Simulation summary

monoclinic TaNbAs2 (Pc, #7) | DFT (LDA) (remark: doubtful: it includes the strain energy of another functional's geometry) | heat of formation: -0.68 eV/atom
tetragonal PtAgCu3 (I4mm, #107) | DFT-HSE06 | electronic DOS in a window of about ±0.4 eV centered on the Fermi energy: 0.250 states/eV per atom
rhombohedral Ca3Ag2Al7 (R-3m, #166) | optB88-vdW (remark: doubtful: it includes the strain energy of another functional's geometry) | heat of formation: -0.38 eV/atom
tetragonal HfZr2NbN4 (I-4m2, #119) | DFT-r2SCAN | unit cell dimension a: 4.525 angstrom | c lattice constant: 9.050 angstrom
cubic Nb3Cr (Fm-3m, #225), (110)-oriented surface, 9.0 Å thick layer | r2SCAN+SOC | electronic DOS in a window of about ±0.2 eV centered on the Fermi energy: 1.115 states/eV per atom
tetragonal Ru2AuAl3 (P4/mmm, #123), (110)-oriented surface, 8.7 Å thick layer | DFT-HSE06 | electronic DOS in a window of about ±0.2 eV centered on the Fermi energy: 0.278 states/eV per atom
ThCr2Si2-type SrRh2As2, (101)-oriented surface, 7.6 Å thick layer | DFT-PBEsol | electronic DOS in a window of about ±0.2 eV centered on the Fermi energy: 0.339 states/eV per atom
Ag2CdP2S6, neutral P-on-Ag antisite in a sheet, 33-atom cell, from the pure elements | vdW-DF2 (remark: doubtful: it includes the strain energy of another functional's geometry) | formation enthalpy: 2.14 eV
rhombohedral Ba8Pd3P (R-3m, #166), neutral phosphorus-on-palladium antisite defect (P_Pd), 24-atom simulation cell, with respect to the elemental phases | MACE-MPA-0 (machine-learned potential) | formation enthalpy: -1.11 eV
tetragonal YRh2As2 (P4/nmm, #129), (100)-oriented surface, 8.3 Å thick layer | DFT-HSE06 | calculated band gap: 0.00 eV
HfSeHBr, neutral Hf vacancy in a sheet, 36-atom cell | HISS | calculated widest DOS gap near the Fermi level E_F: 2.296 eV | calculated HOMO-LUMO gap: 1.204 eV
tetragonal Y2TiPd9 (P4/mmm, #123), neutral palladium vacancy (V_Pd) (site 2 of 4), 24-atom simulation cell, with respect to the elemental phases | MS-PBEl (remark: doubtful: it includes the strain energy of another functional's geometry) | formation enthalpy: 1.53 eV
monoclinic NiPd5C2 (C2, #5) | DFT-r2SCAN | volumetric mass density: 10.12 g/cm³ | mean distance to the closest neighbouring atom: 1.985 angstrom | unit cell dimension a: 8.535 angstrom | cell length b: 5.066 angstrom | c lattice constant: 5.586 angstrom | cell angle beta (conventional cell): 123.4 °
tetragonal Hf3Ge2 (P4/mbm, #127), germanium-site molybdenum (Mo_Ge), site fraction 1/12 | DFT-HSE06 | electronic DOS in a window of about ±0.4 eV centered on the Fermi energy: 0.462 states/eV per atom
orthorhombic Na2Pd3O4 (Immm, #71) | DD-RSH-CAM | calculated widest DOS gap near the Fermi level E_F: 2.762 eV | calculated HOMO-LUMO gap: 2.762 eV
orthorhombic TiV6Mo5 (Cmmm, #65), (010)-oriented surface, 6.5 Å thick layer | vdW-DF3-opt2 | electron work function: 4.95 eV
tetragonal ScIrSn (P4/nmm, #129), scandium-site zirconium (Zr_Sc), site fraction 1/8 | OFR2 (remark: doubtful: the average over energy may be far from the value at the Fermi level itself, and can even change the other way) | electronic DOS in a window of about ±0.4 eV centered on the Fermi energy: 0.455 states/eV per atom
cubic Li2CdGe (Fm-3m, #225) | DFT-PBEsol | average volume per atom: 16.1 Å^3/atom
monoclinic Mn6In3GaAl2 (Cm, #8) | MACE-MPA-0 (machine-learned potential) (remark: doubtful: it relaxed to a cell whose proportions differ from the given one's by over 8%) | heat of formation: 0.02 eV/atom
V4Pt (R-3m), (10-11) surface, 3.5 Å film | DFT-PBEsol | electronic DOS in a window of about ±0.2 eV centered on the Fermi energy: 1.216 states/eV per atom
LaCoPO, (100) film, about 10 Å thick, with Y for the outermost La | DFT-HSE06 (remark: doubtful) | electronic DOS in a window of about ±0.2 eV centered on the Fermi energy: 0.185 states/eV per atom
rhombohedral VFe4AlSi2 (R-3m, #166), vanadium-site molybdenum (Mo_V), site fraction 1/4 | DFT-PBEsol (remark: doubtful: the moment doesn't fit the electron count, so bands are partly filled on this k-mesh) | total magnetic moment per cell: 0.834 Bohr magnetons | maximum site-projected spin moment: 0.095 Bohr magnetons
monoclinic Ta3VFe4P4 (Pm, #6) | rSCAN (remark: doubtful: it includes the strain energy of another functional's geometry) | ΔH_mix relative to VFeP (Pnma) and TaFeP (Pnma): 4.361 meV atom⁻¹
orthorhombic Pb2CdS3 (Immm, #71), (100)-oriented surface, 8.0 Å thick layer | DFT-r2SCAN | E_vac − E_CBM: 3.17 eV
monoclinic Y3Cu2Zn4 (C2/m, #12) | DFT-PBEsol | heat of formation: -0.34 eV/atom
monoclinic Ni5O8 (C2/m, #12) | DFT-r2SCAN (remark: not the ground state) | calculated band gap: 0.43 eV
PdPtNi2Si4 (Pm) | DFT (LDA) | heat of formation: -0.63 eV/atom
tetragonal ZrNb4Mn5 (P4/mmm, #123) | DFT-r2SCAN | B_0: 214 GPa
triclinic Mo3ScCo8 (P1, #1), close dopant pair | DFT-r2SCAN (remark: doubtful) | minimum Sc–Sc separation: 2.792 angstrom
hexagonal Ba3RhC3N3 (P63/m, #176) | DFT-HSE06 | calculated band gap: 0.96 eV
BaCuGe3 (Fmm2) | MACE-MPA-0 (machine-learned potential) | Hill-averaged shear modulus G_H: 23.62 GPa | VRH Young's modulus: 62.08 GPa | ν_VRH: 0.314 | polycrystalline longitudinal sound velocity: 3.717 km s⁻¹ | polycrystalline transverse sound velocity: 1.935 km s⁻¹ | elastic Debye temperature θ_D: 229.9 K
Ta4CdRh11 (P4/mmm), middle pair | DFT-r2SCAN (remark: doubtful) | defect–defect interaction energy (negative if attractive): 0.045 eV